Computed values

We ran DFT-HSE06 on zinc-blende GeSi (F-43m) and found that its magnetization M is 0.00 μB per atom. When CdMg2S3 (Cc) is calculated with r²SCAN+rVV10, the magnetization M is 0.00 μB per atom.